First-principles data

According to DFT-r2SCAN, Cu₆Pt₃NiCo₂ [C2/m] has a near-Fermi-level density of states (DOS, window half-width ≈ 0.4 eV) of 0.568 states/eV per atom, a spin polarization around the Fermi energy of -43.73 %, a maximum zone-centre vibrational frequency of the computational cell of 268.1 cm⁻¹, a largest atomic spin magnetic moment of 2.037 Bohr magnetons and a formation energy referenced to the R3̄m phases of CoPtCu₂ and NiPtCu₂ of 8.052 meV atom⁻¹.
At the CHGNet 0.3.0+D3(BJ) (machine-learned potential) level, MoW₃S₅Se₃ [P3m1] (-0.8% strain applied along the [112̄0] axis) (remark: without LO-TO splitting) shows a top zone-centre optical mode of 418 cm⁻¹.